According to HSE06 on r2SCAN geometries, bulk SiGe (F-43m) in which Bi substitutes for 6.25% of the Ge (N_Bi = 1.5×10²¹ cm⁻³) (ordered alloy, neutral dopants in a periodic supercell, undoped r2SCAN lattice parameters, without SOC) (remark: this method missed its lab check; the sampled k-points may miss some valleys) has an optical effective mass of the electrons of 0.367 m_e and a unscreened plasma energy of 2.35 eV.
According to HISS, an O vacancy near the interface of amorphous HfO2 on amorphous In3GaZn2O8 (1.2 Å into the amorphous In3GaZn2O8 from interface 1, total charge +2, reaction: H in the O vacancy + H on a nearby anion → the vacancy + H2) (remark: one path at one site in one model; the H2 is bound to the site; not checked against measurements) has a forward barrier of 2.74 eV.
According to CCSD(T) with measured sublimation enthalpies, the reaction MoCp(CO)2(NO)(g) + 4 H2O(g) → Mo(s) + 7 CO(g) + 13/2 H2(g) + 1/2 N2(g) has a reaction enthalpy at 298 K of 4.13 eV.
At the HISS level, an interstitial O$_{2}$ molecule in amorphous In-Ga-Zn oxide (In:Ga:Zn = 2:1:2) (site: beside a void, species at charge 0: triplet O$_{2}$, metal bonds: Zn at 2.36 Å for one O and none for the other, Fermi level: CBM, reference: O$_{2}$ gas) (remark: a learned potential made the glass; not checked against measurements, and a related check on crystals missed; without dispersion; one site in one model) shows a formation energy (charge 0) of 1.34 eV, a formation energy (charge -1) of 0.55 eV and a formation energy (charge -2) of -0.11 eV.
At the r²SCAN level, an In atom (bonded to 5 O; 3.82 Å from the defect) at an O vacancy holding one H (charge +1; as H on metal; the missing O was bonded to 2 In and 1 Ga; nearest metals Ga at 1.7 Å, In at 2.1 Å, Zn at 3.3 Å, In at 3.4 Å and In at 3.6 Å) in low-density amorphous InGaZnO$_{4}$ (4.75 g/cm³) (remark: such values missed their lab check, which had only other elements; a learned potential made the glass; includes a lasting rearrangement of the glass) shows a quadrupole coupling C_Q of ¹¹⁵In of -107 MHz and a field-gradient asymmetry η of 0.59.
At the PBE0-D3(BJ)//ωB97X-D3(BJ) level, the gas-phase dissociative ionization e⁻ + SnMe(OH)3 → Sn(OH)3⁺ + CH3 + 2 e⁻ (remark: not checked against measurements) shows a thermochemical threshold energy at 0 K of 10.89 eV.
At the r2SCAN (VASP) level, Ge-site V at the (111) ISF in germanium (Fd$\bar{3}$m) (charge state +1) (remark: not checked against measurements; the charge may not stay on the guest) shows a segregation energy (on the site nearest the fault plane, negative if bound) of -0.036 eV and a segregation energy (on the lowest site near the fault, negative if bound) of -0.037 eV.
At the HSE06 (partly with r2SCAN force constants) + T-matrix and Boltzmann transport level, a fluorine-for-arsenic substitution (F$_{As}$) in zinc-blende gallium arsenide (neutral charge state, relaxed off-site F, interstitial-vacancy-like configuration) (remark: the same calculation in r2SCAN missed its lab check) shows a threshold defect concentration (lowering the lattice thermal conductivity at 300 K by 10%) of 5.6e+18 cm⁻³ and a threshold defect concentration (lowering the lattice thermal conductivity at 300 K by 50%) of 7.4e+19 cm⁻³.
According to r²SCAN, an extra Al atom in amorphous Zn2SiO4 (charge +1, Fermi level at mid-gap, mean over cells' lowest sites) (remark: not checked against measurements; a learned potential made the glass; charge or spin leaves the guest in some cells) has a solution energy (against bulk Al) of -3.87 eV and a solution energy (against a free Al atom) of -7.45 eV.
According to RPBE//r2SCAN+rVV10, the reaction MeSH → CH3S* + H* (by C-H scission; MeSH = methanethiol) on clean Cu(111) (slab cell with a surface area of 0.88 nm²) (remark: r2SCAN+rVV10 missed its lab check on barriers) has an activation barrier (from the adsorbed state) of 1.73 eV and a transition-state energy (relative to the separated reactants) of 1.72 eV.
At the a collision-limit estimate on CCSD(T)//PBE0-D3(BJ) with Lindemann falloff level, the gas-phase reaction Rh(hfac)(CO)2 → Rh(CO)2 + hfac (hfac: hexafluoroacetylacetonate) (remark: not checked against measurements) shows a log10 of an upper bound on the rate constant in s⁻¹ (300 °C, in 100 Pa of N2) of -18.6.
According to RPBE//r2SCAN+rVV10, the reaction C5H14NSi* + NH3 → SiMe3(NMe2) + NH2* at a full inhibitor layer of (dimethylamino)trimethylsilane (bound by SiMe3(NMe2) → SiC5H14N* + ½ H2; 2.0 per nm²) on clean W(110) (slab cell with a surface area of 1.48 nm²) (remark: r2SCAN+rVV10 missed its lab check on layers' densities and losses) has a transition-state energy (relative to the separated reactants) of 1.59 eV, a reaction energy (from the separated reactants to the adsorbed products) of -0.42 eV, a reaction energy (from the separated reactants to the separated products) of -1.41 eV and a desorption energy of the gaseous product of -0.99 eV.
At the PBEsol on HSE06 geometries level, the model's 13 Si atoms bonded to three C and one O in the 4H-SiC in a stack of Al$_{2}$O$_{3}$/4H-SiC(0001) interface (remark: atoms' shifts narrowly missed their lab check; one small model of the interface; the frozen core made Si's shifts 12% too large in test molecules) shows a mean initial-state Si 2p binding-energy shift (relative to the mean line inside the 4H-SiC) of 0.02 eV, a lowest initial-state Si 2p binding-energy shift (relative to the mean line inside the 4H-SiC) of -0.40 eV and a highest initial-state Si 2p binding-energy shift (relative to the mean line inside the 4H-SiC) of 0.32 eV.
According to transition-state theory on RPBE, a single Ru adatom on fcc Co(100) (remark: the same calculation in r2SCAN+rVV10 missed its lab check on barriers; the prefactor is assumed, and may be tenfold off) has a rate per path of exchange with a surface atom (25 °C) of 1.6e-05 s⁻¹, a rate per path of exchange with a surface atom (100 °C) of 0.047 s⁻¹, a rate per path of exchange with a surface atom (250 °C) of 410 s⁻¹ and a rate per path of exchange with a surface atom (400 °C) of 63000 s⁻¹.
At the rev-vdW-DF2 level, an ordered monolayer of the carboxylic acid C5H10O2 (R-COOH → RCOO* + H*, R = butyl, H* on a surface anion) on bare Cu2O(111) (3.23 molecules per nm², 1 per cell) (remark: this kind of calculation missed its lab check; such changes were mostly too negative; a non-stoichiometric surface may be more stable; includes a rearrangement of the surface) shows a change in work function on coating (the step in the vacuum level, with no band bending) of -0.75 eV.
At the DD-r2SCAN level, P on Si's site next to interstitial O in 4H-SiC (P63mc) (in its lowest form at each charge) (remark: not checked against measurements) shows a relaxation volume (charge +1, Fermi level at the valence band top) of 7.1 Å³, a relaxation volume (charge +1, Fermi level at the conduction band bottom) of 7.6 Å³, a slope of the formation energy with tensile biaxial strain in the (001) plane (charge +1, Fermi level at the valence band top) of -22 meV/%, a slope of the formation energy with tensile strain under uniaxial stress along [100] (charge +1, Fermi level at the valence band top, minimum over orientations) of -32 meV/% and a slope of the formation energy with tensile strain under uniaxial stress along [100] (charge +1, Fermi level at the valence band top, maximum over orientations) of 24 meV/%.